{"compound": "B2Ir5Mg3", "space_group": "P4/mbm", "method": "r2SCAN", "resistivity times mean free path along worst axis [×10⁻¹⁶ Ω m²]": 25.1}
{"compound": "Ni7Pt5", "space_group": "P1", "method": "r2SCAN", "resistivity times mean free path along worst axis [×10⁻¹⁶ Ω m²]": 12.9, "spin polarisation of current [%]": 45}
{"compound": "Sr3Ni4Si4", "space_group": "Immm", "method": "r2SCAN", "resistivity times mean free path along worst axis [×10⁻¹⁶ Ω m²]": 47.2}
{"compound": "Sc2ZrInO", "space_group": "P4/mmm", "method": "r2SCAN", "resistivity times mean free path along worst axis [×10⁻¹⁶ Ω m²]": 18.4, "spin polarisation of current [%]": -31}
{"compound": "BaRh2Zn", "space_group": "Pmmn", "method": "r2SCAN", "resistivity times mean free path along worst axis [×10⁻¹⁶ Ω m²]": 79.3, "spin polarisation of current [%]": 18}
{"compound": "As2La2OSc2", "space_group": "I4/mmm", "method": "r2SCAN", "resistivity times mean free path along worst axis [×10⁻¹⁶ Ω m²]": 34.3}
{"compound": "CGaTi3", "space_group": "Pmmn", "method": "r2SCAN", "resistivity times mean free path along worst axis [×10⁻¹⁶ Ω m²]": 38.3}
{"compound": "Cu3MoZr4", "space_group": "P4/mmm", "method": "r2SCAN", "resistivity times mean free path along worst axis [×10⁻¹⁶ Ω m²]": 30.4}
{"compound": "Au8Pt4Y", "space_group": "I4/mmm", "method": "r2SCAN", "resistivity times mean free path along worst axis [×10⁻¹⁶ Ω m²]": 20.5}
{"compound": "Bi2MnIrO8", "space_group": "Cmmm", "method": "r2SCAN+U", "resistivity times mean free path along worst axis [×10⁻¹⁶ Ω m²]": 85.2}
{"compound": "As2La3N3Ni2", "space_group": "I4/mmm", "method": "r2SCAN", "resistivity times mean free path along worst axis [×10⁻¹⁶ Ω m²]": 150}
{"compound": "InPd2Y3", "space_group": "P4/mmm", "method": "r2SCAN", "resistivity times mean free path along worst axis [×10⁻¹⁶ Ω m²]": 15.8}
{"compound": "Au2Si2Th", "space_group": "I4/mmm", "method": "r2SCAN", "resistivity times mean free path along worst axis [×10⁻¹⁶ Ω m²]": 26.8}
{"compound": "Al2Pd8Ta", "space_group": "C2/m", "method": "r2SCAN", "resistivity times mean free path along worst axis [×10⁻¹⁶ Ω m²]": 23.3}
{"compound": "Hf3ScZn4", "space_group": "Pmmm", "method": "r2SCAN", "resistivity times mean free path along worst axis [×10⁻¹⁶ Ω m²]": 23.6}
{"compound": "V2CuAl", "space_group": "P4/mmm", "method": "r2SCAN", "resistivity times mean free path along worst axis [×10⁻¹⁶ Ω m²]": 18.1}